First-principles data

Formula  Symmetry  Functional  Result
MoSiC2  P63mc, hexagonal  PET-OMat-S (machine-learned potential)  shear modulus (Hill average) 74.60 GPa; Young's modulus (Hill average) 198.9 GPa; elastic constant C11 299.7 GPa; elastic constant C12 162.9 GPa; elastic constant C13 114.0 GPa; elastic constant C33 415.1 GPa
AlBN2  R3m  PBEsol  shear modulus (Hill average) 141.3 GPa; Young's modulus (Hill average) 357.4 GPa; elastic constant C11 432.9 GPa; elastic constant C12 174.3 GPa; elastic constant C13 100.8 GPa
Ga4As3Sb  I-42m  PBEsol  shear modulus (Hill average) 39.42 GPa; Young's modulus (Hill average) 98.17 GPa; elastic constant C11 101.3 GPa; elastic constant C12 45.73 GPa; elastic constant C13 45.73 GPa
indium aluminum nitride (InAlN2)  R-3m, rhombohedral  PET-OMAD-S (machine-learned potential)  shear modulus (Hill average) 131.9 GPa; Young's modulus (Hill average) 324.3 GPa; elastic constant C11 410.7 GPa; elastic constant C12 148.4 GPa; elastic constant C13 59.83 GPa; elastic constant C33 441.6 GPa